First-principles data

Formula & Symmetry & Case & Functional & Calculated energy gap [eV] & experiment \\
\hline
Hg₄BeS₂Se₃ & Imm2 & - & DFT-HSE06 & 0.51 & - \\
SnSrSeS & Cm & - & DFT-r2SCAN & 0.56 & - \\
NiLaCa₂ & P4mm & (110)-oriented surface, 5.0 Å thick film & DFT-HSE06 & 0.00 & - \\
Cd₄MgSe₂Te₃ & R3m & (112̄0)-oriented surface, 8.9 Å thick film & HSE03 & 2.11 & - \\
CuNbTe₂ & P2₁/m & - & HISS & 0.00 & - \\
RbInBiH & P3m1 & - & DFT-HSE06 & 0.43 & - \\
scandium monogermanide (ScGe) & Pnma & - & DFT-PBEsol & 0.00 & - \\
PbZrO3 & Amm2 & - & DFT-HSE06 & 3.71 & - \\
AlInSc₂N₄ & P4/mmm & - & DFT-HSE06 & 1.99 & - \\
Ta₄Sr₅O₁₅ & P3̄m1 & - & DFT-HSE06 & 4.51 & band gap 4.75 eV (hexagonal, powder) \\
CrTiHf₂N₄ & I4̄m2 & (100)-oriented surface, 6.6 Å thick film & PBEsol+DMFT & 0.00 & - \\
In₅NP₄ & R3m & (112̄0)-oriented surface, 4.0 Å thick film & DFT-PBEsol & 1.69 & - \\
Bi₄Ag₄Pb₃Ca & Cm & - & DFT-HSE06 & 0.00 & - \\
WMo9 & P4/mmm & (110) surface, 4.4 Å film & DFT-HSE06 & 0.00 & - \\
AgLaCaTe₃ & P2₁/m & (010)-oriented surface, 6.5 Å thick film & DFT-r2SCAN & 1.02 & - \\
WSTe & Pmma & - & HSE06+D3 & 1.30 & - \\
Sc₂Y₂CSb₂ & I4/mmm & (100)-oriented surface, 4.4 Å thick film & DFT-HSE06 & 0.00 & - \\
In₂AgSr & R3̄m & (112̄0)-oriented surface, 7.0 Å thick film & DFT (LDA) & 0.00 & - \\
SnFr₂I₄ & I4/mmm & (100)-oriented surface, 12.3 Å thick film & HISS & 2.11 & - \\
NiYMg₂ & Cmcm & (110)-oriented surface, 11.1 Å thick film & DFT-PBEsol & 0.00 & - \\
WTaN & P4/nmm & (100)-oriented surface, 9.2 Å thick film & HSE12s & 0.00 & - \\
Pt₂PdSb₂ & R3̄m & (112̄0)-oriented surface, 8.0 Å thick film & DFT-HSE06 & 0.00 & - \\
Sc4Pt2CuCd & C2/m & - & DFT-r2SCAN & 0.00 & - \\
gallium monoxide (GaO) & Imm2 & - & HSEsol & 2.72 & - \\